r2SCAN on HSE06 geometries predicts that a pair made of a Mn dopant on a Ga site and a B dopant on a Ga site (Mn_{Ga}–B_{Ga}) in GaN (charge 0, spin 2, about C1 symmetry, nucleus: Ga with 4 N at 1.93 to 1.96 Å, 3.28 Å from the atom with the most spin) (remark: the isotropic part lacks core polarization; in a test radical the isotropic part was over 25% off the all-electron value) has an isotropic ⁶⁹Ga hyperfine coupling a of 17.1 MHz and an axial ⁶⁹Ga hyperfine coupling b (A∥ = a + 2b) of 1.05 MHz.